{"formula": "O vacancy decorated with NH near the interface of amorphous Al₂O₃ on amorphous InGaZnO₄", "case": "z = 0.6 Å into amorphous Al₂O₃, with z = 0 at interface 1", "xc": "HISS", "remark": "one site in one model; a lower structure may be missing; the passivant doesn't stay bonded at the defect; not checked against measurements", "passivation reaction energy (negative if exothermic) exchanging atoms with N2 molecules and H2 molecules (Fermi level at mid-gap of amorphous InGaZnO4) [eV]": 2.50, "passivation reaction energy (negative if exothermic) from NH3, releasing H2 (Fermi level at mid-gap of amorphous InGaZnO4) [eV]": 3.73}
{"formula": "O vacancy decorated with NH near the interface of amorphous HfO₂ on amorphous InGaZn₄O₇", "case": "z = 0.6 Å into amorphous InGaZn₄O₇, with z = 0 at interface 1", "xc": "HSE06", "remark": "one site in one model; a nearby site is lower; a lower state of another sort isn't counted; includes a wider rearrangement of the stack; a lower structure may be missing; the passivant doesn't stay bonded at the defect; not checked against measurements", "passivation reaction energy (negative if exothermic) exchanging atoms with N2 molecules and H2 molecules (Fermi level at mid-gap of amorphous InGaZn4O7) [eV]": 0.76, "passivation reaction energy (negative if exothermic) from NH3, releasing H2 (Fermi level at mid-gap of amorphous InGaZn4O7) [eV]": 1.87}
{"formula": "Si dangling bond (backed by two Ge and one O) with added NH2 near the interface of HfO2/SiO2 on Si0.75Ge0.25(001) strained to Si", "case": "0.4 Å inside Si₀.₇₅Ge₀.₂₅ from its lower (001) interface with SiO₂ (interface 4)", "xc": "r²SCAN", "remark": "one site in one model; the site was built around H, so may be tight; a lower structure may be missing; not checked against measurements", "passivation reaction energy (negative if exothermic) exchanging atoms with N2 molecules and H2 molecules (Fermi level at mid-gap of Si0.75Ge0.25) [eV]": -2.82, "passivation reaction energy (negative if exothermic) from NH3, releasing 1/2 H2 (Fermi level at mid-gap of Si0.75Ge0.25) [eV]": -1.83}
{"formula": "interface between Si₄O₅N₂ and Si(001)", "case": "Si dangling bond (backed by three Si, a model of the Pb1 centre) with added NH2 near the interface, 1.1 Å deep in Si, measured from interface 2", "xc": "HISS", "remark": "one site in one model; the site was built around H, so may be tight; a lower structure may be missing; not checked against measurements", "passivation reaction energy (negative if exothermic) exchanging atoms with N2 molecules and H2 molecules (Fermi level at mid-gap of Si) [eV]": -1.64, "passivation reaction energy (negative if exothermic) from NH3, releasing 1/2 H2 (Fermi level at mid-gap of Si) [eV]": -0.41}
{"formula": "an O vacancy with added NH near the interface of amorphous HfO2 on amorphous In2O3", "case": "1.0 Å into the amorphous HfO2 from interface 1", "xc": "HSE06", "remark": "one site in one model; a lower structure may be missing; the passivant doesn't stay bonded at the defect; its depth differs with its charge; not checked against measurements", "passivation reaction energy (negative if exothermic) exchanging atoms with N2 molecules and H2 molecules (Fermi level at mid-gap of amorphous In2O3) [eV]": 0.22, "passivation reaction energy (negative if exothermic) from NH3, releasing H2 (Fermi level at mid-gap of amorphous In2O3) [eV]": 1.34}
{"formula": "a Si dangling bond (backed by three O) with added NH2 near the interface of SiO2 on the polar faces of 4H-SiC", "case": "4.6 Å into the amorphous SiO2 from interface 1, the Si face, (0001), of 4H-SiC against SiO2", "xc": "HISS", "remark": "one site in one model; the site was built around H, so may be tight; a lower structure may be missing; not checked against measurements", "passivation reaction energy (negative if exothermic) exchanging atoms with N2 molecules and H2 molecules (Fermi level at mid-gap of 4H-SiC) [eV]": -3.05, "passivation reaction energy (negative if exothermic) from NH3, releasing 1/2 H2 (Fermi level at mid-gap of 4H-SiC) [eV]": -1.83}
{"formula": "Si dangling bond (backed by three Si) with added NH2 near the interface of HfO2 on Si(001)", "case": "0.6 Å inside the Si from interface 1, where its top (001) surface meets HfO₂", "xc": "HISS", "remark": "one site in one model; the site was built around H, so may be tight; a lower structure may be missing; the passivant also bonds to other atoms; not checked against measurements", "passivation reaction energy (negative if exothermic) exchanging atoms with N2 molecules and H2 molecules (Fermi level at mid-gap of Si) [eV]": -1.91, "passivation reaction energy (negative if exothermic) from NH3, releasing 1/2 H2 (Fermi level at mid-gap of Si) [eV]": -0.69}
{"formula": "an O vacancy with added NH near the interface of amorphous SiO2 on amorphous InGaZnO4 (model 2)", "case": "0.5 Å into the amorphous InGaZnO4 from interface 1", "xc": "HISS", "remark": "one site in one model; includes a wider rearrangement of the stack; a lower structure may be missing; not checked against measurements", "passivation reaction energy (negative if exothermic) exchanging atoms with N2 molecules and H2 molecules (Fermi level at mid-gap of amorphous InGaZnO4) [eV]": 0.93, "passivation reaction energy (negative if exothermic) from NH3, releasing H2 (Fermi level at mid-gap of amorphous InGaZnO4) [eV]": 2.16}
{"formula": "O vacancy decorated with NH near the interface of amorphous Al₂O₃ on amorphous In₃GaZn₂O₈", "case": "z = 0.4 Å into amorphous In₃GaZn₂O₈, with z = 0 at interface 1", "xc": "HSE06", "remark": "one site in one model; a lower structure may be missing; includes a wider rearrangement of the stack; not checked against measurements", "passivation reaction energy (negative if exothermic) exchanging atoms with N2 molecules and H2 molecules (Fermi level at mid-gap of amorphous In3GaZn2O8) [eV]": 1.05, "passivation reaction energy (negative if exothermic) from NH3, releasing H2 (Fermi level at mid-gap of amorphous In3GaZn2O8) [eV]": 2.16}